DFT results

Within RPBE//rev-vdW-DF2, the reaction Rh(C2H4)2(acac)* → Rh(C2H4)(acac)* + C2H4* on Rh(111) precovered with 10.2 Si per nm² (1.57 nm² cell, acac: acetylacetonate) (remark: no saddle was found on the path; the clean surface's value is doubtful; further bonds break past the saddle; it binds differently on the clean surface) is found to have an E_top − E_top(clean surface) for the proposed reaction path, both vs. gas phase of -2.19 eV.
Within RPBE//rev-vdW-DF2, the reaction SiH2Cl2* → SiHCl2* + H* on Ru/Si-terminated CsCl-type RuSi(110) precovered with 16.5 Ru per nm² (0.97 nm² cell) (remark: the surface itself rearranges; the program warned about an electronic state; no saddle was found on the path; it binds differently on the clean surface; further bonds break past the saddle; the top lies below the separated reactants or products) is found to have an E_top − E_top(clean surface) for the proposed reaction path, both vs. gas phase of 0.55 eV.
F loss from adsorbed RhF4 to give RhF3* and F* on the Al/Rh termination of RhAl(110) after preadsorption of 7.9 C atoms nm⁻² (surface cell area 1.01 nm²) was studied in RPBE//rev-vdW-DF2 (remark: the layer has a lower arrangement that the search missed; the surface itself rearranges; counts from the reactant's rearranged layer; may include a further rebuilding of the surface; the layer is metastable; no saddle was found on the path; further bonds break past the saddle), where its E_top − E_top(clean surface) for the proposed reaction path, both vs. gas phase equals -2.58 eV.